Crystal, Case, Method, Remark, Result
melt-quenched amorphous 27.3Ga2O3-24.2In2O3-48.5ZnO (mol%), -, r2SCAN+rVV10, a learned potential made the glass, specific heat capacity in the harmonic approximation at 100 K 0.199 J/(g K); specific heat capacity in the harmonic approximation at 150 K 0.286 J/(g K); specific heat capacity in the harmonic approximation at 200 K 0.352 J/(g K); specific heat capacity in the harmonic approximation at 250 K 0.401 J/(g K); specific heat capacity in the harmonic approximation at 300 K 0.436 J/(g K); specific heat capacity in the harmonic approximation at 400 K 0.481 J/(g K)
amorphous Hf82Nb18 oxide, -, r2SCAN with HSE06's shift, a learned potential made the glass, computed Tauc band gap 4.317 eV; refractive index at 633 nm 2.121
melt-quenched amorphous Ge19In13Se68, -, r²SCAN, a learned potential made the glass, static relative permittivity 12.692
melt-quenched amorphous Si0.61La0.34Al0.05O1.335N0.313, -, r2SCAN+rVV10, a learned potential made the glass; this method failed its lab check; its conductivities tend to be low, Allen-Feldman thermal conductivity at 600 K 0.814 W/(m·K)
amorphous HfO2, "Pt on Hf's site, mean over sites", HSE06, this method missed its lab check; a learned potential made the glass, "vertical charge transition level above the VBM, charge -3 to -2 2.15 eV; unrelaxed charge transition level, energy below E_CBM, -3 → -2 in the -3 geometry 3.47 eV; vertical charge transition level above the VBM, charge -3 to -4 5.19 eV; unrelaxed charge transition level, energy below E_CBM, -3 → -4 in the -3 geometry 0.42 eV; vertical charge transition level above the VBM, charge -4 to -3 1.94 eV; unrelaxed charge transition level, energy below E_CBM, -4 → -3 in the -4 geometry 3.68 eV"
melt-quenched amorphous Ge31As14Se55, -, r2SCAN+rVV10, a learned potential made the glass, average As Born effective charge Z* 0.70 e; average Ge Born effective charge Z* 2.19 e; average Se Born effective charge Z* -1.43 e
melt-quenched amorphous Hf0.52Sc0.24Si0.17Al0.07O0.738N0.738, -, r2SCAN+rVV10, a learned potential made the glass; this method failed its lab check; its conductivities tend to be low, Allen-Feldman thermal conductivity at 600 K 0.933 W/(m·K)
melt-quenched amorphous Si44H33N23 (mass density 2.417 g cm⁻³), -, r2SCAN+rVV10, a learned potential made the glass, specific heat capacity in the harmonic approximation at 100 K 0.252 J/(g K); specific heat capacity in the harmonic approximation at 150 K 0.423 J/(g K); specific heat capacity in the harmonic approximation at 200 K 0.579 J/(g K); specific heat capacity in the harmonic approximation at 250 K 0.715 J/(g K); specific heat capacity in the harmonic approximation at 300 K 0.829 J/(g K); specific heat capacity in the harmonic approximation at 400 K 1.00 J/(g K)
amorphous SrTiO3, Ta on Ti's site, HSE06, this method failed its lab check; a learned potential made the glass; the carrier often lies away from the defect, "standard deviation of the thermodynamic transition level ε(+1/0) with respect to the VBM, over sites 0.16 eV; standard deviation of the thermodynamic transition level ε(0/-1) with respect to the VBM, over sites 0.17 eV; standard deviation of the thermodynamic transition level ε(+1/-1) with respect to the VBM, over sites 0.13 eV"
melt-quenched amorphous 63Ta2O5-37La2O3 (mol%), -, r2SCAN+rVV10, a learned potential made the glass, electronic contribution to the dielectric constant 4.22; static relative permittivity 21.0
amorphous Ta64Al36 oxide, -, r²SCAN, a learned potential made the glass, static relative permittivity 14.988
melt-quenched amorphous Hf16.67Si16.67O66.67, "lutetium replacing hafnium (LuHf), site-averaged", r²SCAN, the same calculation in HSE06 failed its lab check; a learned potential made the glass, transition level ε(0/1-) measured from the VBM 0.49 eV
amorphous Ta69Al26Ga5 oxide, -, r2SCAN+rVV10, a learned potential made the glass, specific heat capacity in the harmonic approximation at 500 K 0.405 J/(g K); specific heat capacity in the harmonic approximation at 600 K 0.422 J/(g K)
melt-quenched amorphous Zr18.18Al18.18O63.64, "tin replacing aluminum (SnAl), site-averaged", r²SCAN, the same calculation in HSE06 failed its lab check; a learned potential made the glass, transition level ε(1+/0) measured from the VBM 3.02 eV; transition level ε(0/1-) measured from the VBM 2.36 eV; transition level ε(1+/1-) measured from the VBM 2.69 eV
melt-quenched amorphous 58.2TiO2-21.2La2O3-20.6HfO2 (mol%), -, r2SCAN+rVV10, a learned potential made the glass, specific heat capacity in the harmonic approximation at 500 K 0.481 J/(g K); specific heat capacity in the harmonic approximation at 600 K 0.497 J/(g K)
amorphous Ge19As10Te71, -, r2SCAN with HSE06's shift, a learned potential made the glass, refractive index at 1550 nm 4.342